Simulation summary

r2SCAN+rVV10 predicts that As3Ba6S in #14 has a magnetization M of 0.10 μ_B/atom.
r2SCAN+rVV10 predicts that Ba3CeMgS6 in #167 has a magnetization M of 0.00 μ_B/atom.
r2SCAN predicts that CuNi5Rh2 in #139 has a magnetization M of 0.68 μ_B/atom.
r2SCAN+rVV10 predicts that Ga2Mn2Se5 in #164 has a magnetization M of 0.00 μ_B/atom.